First-principles data

Within PET-OMat-S (machine-learned potential), Ti3Se2S3Te (P1) (remark: doubtful: it includes the strain energy of another functional's geometry) is found to have an E_mix (ref. Ti3S5Te and Ti3Se5Te, both P31m) of -1.441 meV per atom.